Computed values

ordered Hf0.5Zr0.5O2 [Pc, #7], La–H defect pair (La(Hf)–H(i)), polar orthorhombic phase, Hf and Zr in alternate (001) planes, charge +1, spin 1/2, about C1 symmetry, nucleus: Zr with 7 O at 2.02 to 2.30 Å, 4.01 Å from the atom with the most spin by HSE06 (remark: a lower, rearranged state exists) → f-projected spin magnetization within the atom's PAW sphere 0.001 electrons